Computed values

DFT (r2SCAN) gives the C-O interstitial pair in W (Im-3m) (108-site supercell) (remark: not checked against measurements; the interaction reaches far, so further shells and periodic images may matter; only an order of magnitude, with no vibrational entropy) a common logarithm of the equilibrium pair formation constant at 100 °C (pairs over the product of unbound solutes, each normalised per host atom, at infinite dilution) of 8.1 and a common logarithm of the equilibrium pair formation constant at 400 °C (pairs over the product of unbound solutes, each normalised per host atom, at infinite dilution) of 4.6.
RPBE on rescaled r2SCAN geometries predicts that a pair of substitutional Al and Ti atoms on the Ru sublattice of Ru (P63/mmc) (96-site supercell) (remark: not checked against measurements; only an order of magnitude, with no vibrational entropy) has a common logarithm of the equilibrium pair formation constant at 100 °C (pairs over the product of unbound solutes, each normalised per host atom, at infinite dilution) of 1.6 and a common logarithm of the equilibrium pair formation constant at 400 °C (pairs over the product of unbound solutes, each normalised per host atom, at infinite dilution) of 1.4.
RPBE on rescaled r2SCAN geometries predicts that a pair of substitutional Al and Cl atoms on the Mo sublattice of Mo (Im-3m) (108-site supercell) (remark: not checked against measurements; may not be converged with the k-mesh; only an order of magnitude, with no vibrational entropy) has a common logarithm of the equilibrium pair formation constant at 100 °C (pairs over the product of unbound solutes, each normalised per host atom, at infinite dilution) of 0.8 and a common logarithm of the equilibrium pair formation constant at 400 °C (pairs over the product of unbound solutes, each normalised per host atom, at infinite dilution) of 0.7.
RPBE on rescaled r2SCAN geometries predicts that the defect pair of interstitial oxygen and off-center chlorine substituting for aluminum in intermetallic CuAl2 (I4/mcm) (θ phase structure, 96-site supercell) (remark: not checked against measurements; the lone Cl has another site of nearly the same energy; may include binding to the vacancy beside Cl; only an order of magnitude, with no vibrational entropy) has a common logarithm of the equilibrium pair formation constant at 100 °C (pairs over the product of unbound solutes, each normalised per host atom, at infinite dilution) of 4.8 and a common logarithm of the equilibrium pair formation constant at 400 °C (pairs over the product of unbound solutes, each normalised per host atom, at infinite dilution) of 2.9.